DFT results

Within PBEsol on HSE06 geometries, Si at the B position complexed with Mg at the B position in hexagonal BN (at the measured lattice, charge +1, spin 1/2, about C1 symmetry, nucleus: B with 3 N at 1.43 to 1.44 Å, 1.43 Å from the atom with the most spin) is found to have an a_iso(¹¹B) of -12.8 MHz, an axial part b of the boron-11 hyperfine tensor (where A∥ = a + 2b) of 3.79 MHz, a ¹¹B quadrupolar coupling constant CQ of 3.45 MHz and a net spin within the atom's Voronoi cell of 0.006 electrons.